First-principles data

## monoclinic ordered Ge0.5Si0.5Se2 (space group P21)
r2SCAN+rVV10 results
density ρ: 4.24 g/cm3
energy above the convex hull of competing phases: 5 meV/atom
energy of cohesion: 3.68 eV atom⁻¹

## tetragonal Sn2RuSe6 (space group I4/mmm)
r2SCAN+rVV10 results
density ρ: 6.48 g/cm3
energy above the convex hull of competing phases: 308 meV/atom
energy of cohesion: 3.49 eV atom⁻¹
density of states at the Fermi level: 0.38 per eV per atom

## rhombohedral Cu3NiO6 (space group R-3)
r2SCAN+U results
density ρ: 5.95 g/cm3
energy above the convex hull of competing phases: 117 meV/atom
density of states at the Fermi level: 0.21 per eV per atom

## monoclinic Zn2ZrGeN4 (space group P21/c)
r2SCAN results
density ρ: 5.69 g/cm3
energy above the convex hull of competing phases: 132 meV/atom
energy of cohesion: 4.56 eV atom⁻¹

## ZnAl2GeSe6 (space group C2)
r2SCAN+rVV10 results
density ρ: 4.53 g/cm3
energy of cohesion: 3.71 eV atom⁻¹

## Rb2K3Ag4TbCu4F32 (space group P4)
HSE06 results
density ρ: 3.75 g/cm3
energy above the convex hull of competing phases: 31 meV/atom

## monoclinic Cs2NiAs2 (space group P21/c)
r2SCAN results
density ρ: 3.92 g/cm3
energy above the convex hull of competing phases: 211 meV/atom
energy of cohesion: 2.68 eV atom⁻¹
density of states at the Fermi level: 0.49 per eV per atom

## Cr2Sn2S5 (space group P-3m1)
r2SCAN+rVV10 results
density ρ: 4.70 g/cm3
energy above the convex hull of competing phases: 193 meV/atom
energy of cohesion: 3.94 eV atom⁻¹
density of states at the Fermi level: 0.34 per eV per atom

## orthorhombic ordered Sn0.5Si0.5O2 (space group Pbcn)
r2SCAN results
density ρ: 5.98 g/cm3
energy above the convex hull of competing phases: 59 meV/atom
energy of cohesion: 5.60 eV atom⁻¹

## trigonal ScTiSbO6 (space group P321)
r2SCAN+rVV10 results
density ρ: 5.15 g/cm3
energy above the convex hull of competing phases: 51 meV/atom
energy of cohesion: 6.05 eV atom⁻¹

## tetragonal In2MoO6 (space group P42/mnm)
r2SCAN results
density ρ: 6.33 g/cm3
energy above the convex hull of competing phases: 79 meV/atom
energy of cohesion: 4.95 eV atom⁻¹

## Y4Ge (space group P-3m1)
r2SCAN results
density ρ: 4.58 g/cm3
energy above the convex hull of competing phases: 254 meV/atom
energy of cohesion: 4.31 eV atom⁻¹
density of states at the Fermi level: 0.82 per eV per atom

## tetragonal Ti2Zn3Si (space group P4/mmm)
r2SCAN results
density ρ: 6.09 g/cm3
energy above the convex hull of competing phases: 90 meV/atom
energy of cohesion: 3.42 eV atom⁻¹
density of states at the Fermi level: 0.52 per eV per atom

## monoclinic Bi2Te2O7 (space group C2/m)
r2SCAN results
density ρ: 7.04 g/cm3
energy above the convex hull of competing phases: 52 meV/atom
energy of cohesion: 3.81 eV atom⁻¹

## monoclinic Ge3WN6 (space group Pm)
r2SCAN results
density ρ: 6.52 g/cm3
energy above the convex hull of competing phases: -7 meV/atom
energy of cohesion: 5.10 eV atom⁻¹

## monoclinic CrFe3As3 (space group P21/m)
r2SCAN+rVV10 results
density ρ: 7.13 g/cm3
energy above the convex hull of competing phases: 64 meV/atom
energy of cohesion: 4.09 eV atom⁻¹
density of states at the Fermi level: 0.44 per eV per atom

## triclinic ZrSeF2 (space group P-1)
r2SCAN+rVV10 results
density ρ: 5.00 g/cm3
energy above the convex hull of competing phases: 44 meV/atom
energy of cohesion: 5.71 eV atom⁻¹

## orthorhombic Ag2InGe (space group Pmma)
r2SCAN results
density ρ: 8.21 g/cm3
energy above the convex hull of competing phases: 103 meV/atom
energy of cohesion: 2.94 eV atom⁻¹
density of states at the Fermi level: 0.24 per eV per atom

## monoclinic thallium gallium diselenide (space group C2/c)
r2SCAN+rVV10 results
density ρ: 6.36 g/cm3
energy of cohesion: 3.32 eV atom⁻¹
experimental value: TlGaSe2 (TlSe type, high-pressure form II, I4/mcm): density 6.72 g/cm³ (directly measured density)

## cubic Ge3Sb4 (space group P-43m)
r2SCAN+rVV10 results
density ρ: 5.76 g/cm3
energy above the convex hull of competing phases: 123 meV/atom
energy of cohesion: 3.21 eV atom⁻¹
density of states at the Fermi level: 0.11 per eV per atom

## cubic NaMgIrH6 (space group F-43m)
r2SCAN results
density ρ: 5.17 g/cm3
energy above the convex hull of competing phases: 22 meV/atom
energy of cohesion: 3.11 eV atom⁻¹

## cubic Cu3CdO4 (space group Pm-3n)
r2SCAN+U results
density ρ: 7.13 g/cm3
energy above the convex hull of competing phases: 58 meV/atom

## orthorhombic CuSc2Te2F4 (space group Pmm2)
r2SCAN+rVV10 results
density ρ: 4.38 g/cm3
energy above the convex hull of competing phases: 47 meV/atom
energy of cohesion: 5.12 eV atom⁻¹
density of states at the Fermi level: 0.18 per eV per atom

## rhombohedral MgPtSn2 (space group R-3m)
r2SCAN results
density ρ: 8.27 g/cm3
energy above the convex hull of competing phases: -18 meV/atom
energy of cohesion: 4.04 eV atom⁻¹
density of states at the Fermi level: 0.23 per eV per atom

## Zn3TeSe2 (space group I-4m2)
r2SCAN+rVV10 results
density ρ: 5.50 g/cm3
energy above the convex hull of competing phases: 21 meV/atom
energy of cohesion: 2.87 eV atom⁻¹

## YMgCo4 (space group F-43m)
r2SCAN results
density ρ: 6.70 g/cm3
energy above the convex hull of competing phases: 24 meV/atom
energy of cohesion: 4.19 eV atom⁻¹
density of states at the Fermi level: 1.08 per eV per atom

## ZnInGeN3 (space group P61)
r2SCAN results
density ρ: 6.47 g/cm3
energy above the convex hull of competing phases: 42 meV/atom
energy of cohesion: 3.90 eV atom⁻¹

## LaBiSnO6 (space group P2/c)
r2SCAN+rVV10 results
density ρ: 7.58 g/cm3
energy of cohesion: 5.17 eV atom⁻¹

## monoclinic Ca8La4Ni3Ti6N18 (space group C2/m)
r2SCAN results
density ρ: 4.60 g/cm3
energy above the convex hull of competing phases: 27 meV/atom
energy of cohesion: 5.54 eV atom⁻¹

## PtAlSi (space group F-43m)
r2SCAN results
density ρ: 8.52 g/cm3
energy above the convex hull of competing phases: -30 meV/atom
energy of cohesion: 5.44 eV atom⁻¹
density of states at the Fermi level: 0.30 per eV per atom

## AgCuSF6 (space group P1)
r2SCAN+rVV10 results
density ρ: 4.41 g/cm3
energy above the convex hull of competing phases: 26 meV/atom
energy of cohesion: 3.37 eV atom⁻¹

## CuO (space group Pm-3m)
r2SCAN+U results
density ρ: 6.66 g/cm3
energy above the convex hull of competing phases: 413 meV/atom
density of states at the Fermi level: 0.09 per eV per atom
experimental value: CuO (tenorite, C2/c): density 6.509 g/cm³ (X-ray)